Computed values

| crystal | symmetry | functional | remark | result | experiment |
|---|---|---|---|---|---|
| orthorhombic Bi<sub>2</sub>WO<sub>6</sub> | Aea2, #41 | DFT (r2SCAN) | - | dE_g/dP -90.7 meV/GPa; calculated hydrostatic deformation potential of the gap (dE_g/dlnV) 6.25 eV; calculated change in the smallest direct energy gap per unit volumetric strain 6.25 eV; bulk modulus 68.9 GPa | - |
| Ca3Te2Se | Immm | r²SCAN+rVV10 | - | dE_g/dP -63.6 meV/GPa; calculated hydrostatic deformation potential of the gap (dE_g/dlnV) 2.85 eV; calculated change in the smallest direct energy gap per unit volumetric strain 1.55 eV; bulk modulus 44.9 GPa | - |
| rhombohedral AgNO<sub>3</sub> | R3m, #160 | DFT (r2SCAN) | - | dE_g/dP -58.2 meV/GPa; calculated hydrostatic deformation potential of the gap (dE_g/dlnV) 2.21 eV; bulk modulus 38.0 GPa | AgNO3 (Pbca): bulk modulus = 28.8 GPa |
| C8H16N2O6Zn | P21/c | r²SCAN+rVV10 | - | dE_g/dP -120 meV/GPa; calculated hydrostatic deformation potential of the gap (dE_g/dlnV) 2.27 eV; calculated change in the smallest direct energy gap per unit volumetric strain 1.58 eV; bulk modulus 18.9 GPa | - |
| Cd2TeSe | R3m | r²SCAN+rVV10 | - | dE_g/dP 29.9 meV/GPa; calculated hydrostatic deformation potential of the gap (dE_g/dlnV) -1.42 eV; calculated change in the smallest direct energy gap per unit volumetric strain -1.42 eV; bulk modulus 47.4 GPa | - |
| trigonal TbCrTeO<sub>6</sub> | P-31c, #163 | r²SCAN+U | 4f levels left out; 4f moments left out | dE_g/dP 20.4 meV/GPa; calculated hydrostatic deformation potential of the gap (dE_g/dlnV) -3.26 eV; d ln μ/d ln V of the magnetic moment μ 0.12; bulk modulus 160 GPa | - |
| tetragonal AgAlSnSe<sub>4</sub> | I-4, #82 | r²SCAN+rVV10 | - | dE_g/dP 12.7 meV/GPa; calculated hydrostatic deformation potential of the gap (dE_g/dlnV) -0.44 eV; calculated change in the smallest direct energy gap per unit volumetric strain -0.44 eV; bulk modulus 34.6 GPa | - |
| tetragonal Na<sub>4</sub>SnS<sub>4</sub> | P-42<sub>1</sub>c, #114 | DFT (r2SCAN) | - | dE_g/dP 39.7 meV/GPa; calculated hydrostatic deformation potential of the gap (dE_g/dlnV) -1.00 eV; calculated change in the smallest direct energy gap per unit volumetric strain -1.00 eV; bulk modulus 25.2 GPa | - |